Calculated properties

Al₃PdZr₂ [R3̄m] by GGA-PBEsol -> density of states within about 0.2 eV of the Fermi energy 0.996 states/eV per atom
calcium selenogallate [P4̄2m] by TM (remark: doubtful) -> hole conductivity effective mass (directional harmonic mean) 1.146 m_0
CdZn₃Mg₂S₂Se₄ [P1] by r2SCAN+SOC -> calculated minimum direct band gap 2.292 eV
IrBaSiO₆ [P312], under uniaxial strain of -2% in the [112̄0] direction by GGA-PBEsol (remark: doubtful; without LO-TO splitting) -> highest optical phonon frequency at Γ 738 cm^-1
PtMnTiHf [P4mm] by RPA@r2SCAN -> formation energy per atom -0.63 eV per atom
Cu3Au-type Ir₃Ta, under an applied pressure of 8 GPa by rSCAN -> density of states within about 0.2 eV of the Fermi energy 0.308 states/eV per atom, mean carrier speed at the Fermi energy 6.794 10⁵ m/s
Al2Ga2P3As [Fmm2] by HSE -> volume per atom 21.1 A^3/atom
CsNdS2 [P63/mmc], +3% biaxial strain in the (0001) plane by CHGNet 0.3.0 (machine-learned potential) -> volume per atom 32.7 A^3/atom
barium hexafluorostannate [R3̄m], +2% strain along [112̄0], no Poisson relaxation by r2SCAN+SOC -> calculated energy band gap 6.09 eV
YCd₂Si₂ [I4/mmm] by HSE -> density of states within about 0.2 eV of the Fermi energy 0.231 states/eV per atom
GaAl3As3Sb [Pmm2] by PET-MAD-S 1.6 (machine-learned potential) -> shear modulus (VRH average) 36.18 GPa, VRH-averaged elastic modulus E 91.01 GPa, νH 0.258, empirical-model Hv 5.464 GPa, longitudinal wave velocity of the polycrystalline aggregate 5.127 km/s, polycrystalline transverse sound velocity 2.929 km/s
Heusler LiPd2Ge [Fm-3m] by PET-OMAD-S (machine-learned potential) (remark: without LO-TO splitting) -> highest optical phonon frequency at Γ 411 cm^-1